At the r2SCAN level, tin sulfide (SnS2) (#166) shows a r2SCAN λ_ep at 0.05 e⁻/atom doping of 0.47, an α²F-weighted log-average phonon energy from r2SCAN with 0.05 excess electrons per atom of 21.6 meV, a superconducting critical temperature T_c at an electron doping of 0.05 per atom (anisotropic theory, r2SCAN) of 2.1 K and a r2SCAN superconducting transition temperature at a doping of 0.05 electrons per atom of 2.1 K.
According to r2SCAN, BaCaTaN3 (P21) has a r2SCAN λ_ep at 0.05 e⁻/atom doping of 0.79, an α²F-weighted log-average phonon energy from r2SCAN with 0.05 excess electrons per atom of 17.5 meV, a superconducting critical temperature T_c at an electron doping of 0.05 per atom (anisotropic theory, r2SCAN) of 8.7 K and a r2SCAN superconducting transition temperature at a doping of 0.05 electrons per atom of 8.3 K.